DFT results

A C_N center in β-silicon nitride (P63/m) (2c (on the threefold axis) N site, charge -1) was studied in DFT (r2SCAN), where its off-center displacement of C equals 0.00 Å.
The (B_Si–C_O) defect complex in low quartz (silicon dioxide) (charge +1, C1 symmetry, atom: the defect's B, with 2 O and 1 C as neighbours) was studied in DFT (r2SCAN), where its single-atom spring constant k_max along the stiffest direction with all other atoms clamped equals 59.7 eV/Å², its second-largest eigenvalue of the single-atom Hessian (all other atoms frozen) equals 43.2 eV/Å² and its minimum principal value of the onsite force-constant tensor Φii (all other atoms clamped) equals 15.1 eV/Å².